DFT-r2SCAN run on tetragonal Sr-La-Sn compound SrLa2Sn2 [P4/mbm, no. 127], substitutional indium on the tin site, 1-in-12 replacement finished: unit-cell parameter a = 9.148 Å, lattice parameter c = 4.139 Å, average distance from the dopant site to its 8 nearest neighbors = 3.444 Å, relative change in volume per atom = 0.130 %
DFT-r2SCAN run on monoclinic Ag-Zn compound Ag4Zn [C2/m, no. 12], substitutional platinum on the silver site, 1-in-24 replacement finished: unit-cell parameter a = 8.888 Å, b-axis length = 4.110 Å, lattice parameter c = 6.276 Å, average distance from the dopant site to its 12 nearest neighbors = 2.831 Å, relative change in volume per atom = -0.428 %
r²SCAN+SOC run on Ga8Al3 [C2/m], (100) surface, 8.5 Å film (remark: doubtful: it includes the strain energy of another functional's geometry) finished: surface energy γ = 0.53 J/m^2
DFT-HSE06 run on triclinic LaY3Cu4S4Te4 [P1, no. 1] finished: θD^el = 260.8 K
HSEsol+SOC run on stannite Cu2HgGeTe4 [I-42m] (remark: doubtful: the gap is so narrow that the bands may be crossed or inverted) finished: calculated minimum vertical band gap = 0.081 eV
DFT-PBEsol run on tetragonal Cr-Co compound CrCo3 [I4/mmm, no. 139] (remark: doubtful) finished: unit-cell parameter a = 3.450 Å, lattice parameter c = 6.895 Å, calculated density = 9.256 g cm⁻³, mean distance to the closest neighbouring atom = 2.439 Å, minimum nearest-neighbour distance = 2.439 Å
DFT-r2SCAN run on InGaS2 [C2/c] finished: directional harmonic mean hole mass ⟨1/mh*⟩⁻¹ = 0.624 m_0, VRH shear modulus G = 10.54 GPa, isotropic Young's modulus in the Voigt–Reuss–Hill (VRH) scheme = 27.29 GPa, frequency of the highest optical mode at Γ in the computed cell = 385.6 cm⁻¹, νH = 0.295, polycrystalline longitudinal elastic wave velocity vl = 2.949 km/s
DFT-PBEsol run on tetragonal titanium vanadium nitride TiV2N [P4/nmm, no. 129], neutral vacancy on the nitrogen sublattice, 32-atom simulation cell finished: density of electronic states g(E) within roughly 0.4 eV on either side of the Fermi level = 0.893 states/eV per atom